Computed values

a-InGaZnO4, Zn atom (bonded to 4 O; 2.89 Å from the defect) at an O vacancy holding one H (charge -1; as H on metal; the missing O was bonded to 1 Ga and 2 Zn; nearest metals Zn at 1.9 Å, Ga at 2.0 Å, Zn at 2.1 Å, Ga at 2.6 Å and Zn at 2.9 Å) by LAK on r2SCAN geometries (remark: such values missed their lab check; a learned potential made the glass; metals trap two of the electrons, and in HSE06 such forms are almost never as stable as charge +1; includes a lasting rearrangement of the glass) -> electric quadrupole interaction constant C_Q(⁶⁷Zn) -12.6 MHz